Simulation summary

| Formula | Symmetry | System | Method | Remark | Hole effective mass (harmonic mean over directions) [m₀] |
|---|---|---|---|---|---|
| ordered AlAs0.5Sb0.5 | P3m1 | uniaxial strain ∥ [0001]: +2%, transverse dimensions constant | DFT (r2SCAN) | - | 0.237 |
| Ge2InSbTe5 | Cm | +4.5% (100) biaxial strain | TASK | - | 0.421 |
| ordered Mg0.5Cd0.5GeO2 | Pm | - | DFT (PBE) | doubtful | 1.519 |
| SrCaHf2O6 | P4mm | - | DFT (r2SCAN) | doubtful | 1.771 |